First-principles data

Calculations on the reaction Ti(CH2)Cl3* → TiCl3* + CH2* on Si/Ti-terminated C54-TiSi2(131) (axes a < b < c) with r²SCAN+rVV10//rev-vdW-DF2 (remark: the same calculation in rev-vdW-DF2 missed its lab check) yield an activation barrier from the adsorbed reactant of 0.61 eV.

Calculations on the SiHCl2–H bond-breaking step SiH2Cl2* → SiHCl2* + H* on Ni-terminated δ-Ni2Si(100) (b < a < c) with 5.7 Cl nm⁻² preadsorbed (A = 1.05 nm²) with r²SCAN+rVV10//rev-vdW-DF2 (remark: the same calculation in rev-vdW-DF2 missed its lab check on clean surfaces' barriers; the layer rearranges into a higher form than its reference, and a lower one may exist) yield an activation barrier from the adsorbed reactant of 0.38 eV and a reverse activation barrier from the separately adsorbed products of 0.63 eV.

With optB88-vdW//rev-vdW-DF2, we obtain for the reaction AlH3(N(CH3)3)* → AlH2(N(CH3)3)* + H* on Al/Ni-terminated NiAl(110) precovered with 0.6 iPr-amd per nm² (1.64 nm² cell, iPr-amd: N,N'-diisopropylacetamidinate) (remark: the same calculation in rev-vdW-DF2 missed its lab check on clean surfaces' barriers) an activation barrier from the adsorbed reactant of 0.10 eV and an energy of the transition state relative to the gas-phase reactant of -1.73 eV.

With rev-vdW-DF2, we obtain for breakdown of CCCO already adsorbed on rhodium (100) into C2* and CO* (remark: this method missed its lab check) an activation barrier from the adsorbed reactant of 0.63 eV.

With optB88-vdW//rev-vdW-DF2, we obtain for the bond-breaking step that turns adsorbed SiCl3N(CH3)2 into adsorbed SiCl2N(CH3)2 plus chlorine adatom on Si/Ti-terminated Ti5Si3(0001) (remark: the same calculation in rev-vdW-DF2 missed its lab check; the program warned about an electronic state; the saddle is mainly another motion than the bond's breaking) an activation barrier from the adsorbed reactant of 0.07 eV and an energy of the transition state relative to the gas-phase reactant of -1.09 eV.

With RPBE//rev-vdW-DF2, we obtain for the reaction Mo(CH2CHCH2)Cp(CO)2* → MoCp(CO)2* + CH2CHCH2* on Mo(321) (remark: an adsorbate's ring lies on the surface, and has nearly left its metal; DFT didn't follow the whole path) an activation barrier from the adsorbed reactant of 0.71 eV.

Calculations on the reaction Ru(CH3CH)Cp(CO)2* → RuCp(CO)2* + CH3CH* on Ru(10-11) with rev-vdW-DF2 (remark: this method missed its lab check; an adsorbate's ring lies on the surface, and has nearly left its metal; a lower path, on which other bonds change too, may exist) yield an activation barrier from the adsorbed reactant of 0.23 eV.

Calculations on the elementary step SiClOC(CH3)(CHC(CH3)(O))* → SiOC(CH3)(CHC(CH3)(O))* + Cl* over the Co/Si-terminated CoSi2(110) slab with rev-vdW-DF2 (remark: this method missed its lab check) yield an activation barrier from the adsorbed reactant of 0.75 eV.